* 6-cation-layer rutile (P42/mnm) TiO2(100) slab in vacuum, cell: 2×2, cell area: 54 Å², H2O uptake: 8 per face per cell: one-shot HSE06 on r2SCAN+rVV10 orbitals and geometries (remark: not checked against measurements; these methods wrongly put other TiO2 phases below rutile) 0 K formation energy E_f relative to bulk rutile (P42/mnm) and H2O(g) -215.5 meV per cation